First-principles data

Compound	System	Functional	Remark	Result
cubic Rb2PbCl6(111)/trigonal Li2CeN2(0001) interface	-	r2SCAN+rVV10	-	interfacial work of separation 1.23 J/m2; shortest interatomic distance across the interface 2.36 Å; interface dipole potential 3.07 eV
Si-on-Si0.75Ge0.25(001) heterojunction with Bi incorporated on an interfacial Ge or Si lattice site	incorporated dose: 1.66x10^14 at/cm2	HSE06	the alloy is an ordered stand-in	site energy when replacing germanium in the interior of Si0.75Ge0.25, with the main interface site taken as zero 0.00 eV; ΔE vs. main interface site (Ge site, 3rd atomic layer of Si0.75Ge0.25) 0.00 eV; E_rel (Ge site, Si0.75Ge0.25 atomic layer 2, main interface site = 0) 0.00 eV; energy on the substitutional site in the interior of Si relative to the main interface site 0.03 eV
crystalline Mo3Ru in contact with a-ZrO2, interfacial oxygen 7 nm⁻²	-	r2SCAN	a learned potential made the glass; this method failed its lab check	effective work function (EWF) 4.440 eV
I41/amd YSi2(001) on Fd-3m PrPt2(100)	-	r2SCAN+rVV10	-	interfacial work of separation 3.51 J/m2; shortest interatomic distance across the interface 2.36 Å; contact potential 0.29 eV
crystalline AgIr on amorphous ZrO2 with 7 O/nm² between them	-	r2SCAN with HSE06 band edges	a learned potential made the glass; doubtful	E_F − E_v at the interface 1.922 eV
Zr2Si/AlP(001) interface	-	r2SCAN with HSE06 band edges	this method failed its lab check	E_c − E_F at the interface 0.44 eV; E_F − E_v at the interface 1.81 eV
In2Se3-tet/PtSSe heterobilayer	-	r2SCAN+rVV10 with HSE06 band edges	-	conduction-band edge of In2Se3-tet above that of PtSSe -0.107 eV
P4/mmm BaNb7O9(001) on Amm2 BaTiO3(100)	-	r2SCAN+rVV10	-	shortest interatomic distance across the interface 1.97 Å; interface dipole potential -2.84 eV
Co in contact with a-ZrO2	-	r2SCAN with HSE06 band edges	a learned potential made the glass; doubtful	E_F − E_v at the interface 3.54 eV
orthorhombic Ni2Si(100)/orthorhombic LiB3O5(100)	-	r2SCAN+rVV10 with HSE06 band edges	this method failed a lab check: a barrier's change between two metals on one substrate	E_c − E_F at the interface 3.97 eV; E_F − E_v at the interface 4.45 eV
Ag3Os in contact with a-HfO2	-	r2SCAN with HSE06 band edges	a learned potential made the glass; doubtful	E_F − E_v at the interface 3.82 eV
In(101) on ZnTiO3(0001) (ilmenite structure)	-	r2SCAN+rVV10	this method failed a lab check: a work of adhesion's change between two substrates	interfacial work of separation 0.83 J/m2; work of adhesion W_ad (at most 2γ_metal) 0.83 J/m2; Young contact angle θ_Y 52 degrees